Simulation summary

Compound; Space group; System; Functional; Remark; Result
Ag₂KO₄P; I4̄2m; -; DFT-LDA; -; me* 0.40 mₑ
HfNiPt₂; I4/mmm; -; DFT (PBEsol); -; calculated energy gap 0.00 eV
NbTa; Fd3̄m; -; BEEF-vdW; -; incompressibility 183 GPa
Lu₂O₄Zn; Fd3̄m; -; DD-RSH-CAM; -; calculated minimum direct band gap 5.903 eV
AuV; P4/nmm; lattice fixed to that of TiAu; N12; -; "mean density of states in a window of roughly ±0.2 eV centred on EF 1.186 states/eV per atom; avg. Fermi velocity vF 2.374 10⁵ m/s; spin polarization near the Fermi level 5.79 %; highest spin moment of any atom 0.456 μB"
GaN₄Sc₂Y; Pmmm; -; PET-OMAD-S (machine-learned potential); without LO-TO splitting; highest optical phonon frequency at Γ 620 cm⁻¹
HfO₁₀V₂W; P4; -; DFT (PBEsol); without LO-TO splitting; highest optical phonon frequency at Γ 982 cm⁻¹
Al₇BZr₄; P6̄m2; -; r2SCAN+D3(BJ)-ATM; -; mean density of states in a window of roughly ±0.4 eV centred on EF 0.324 states/eV per atom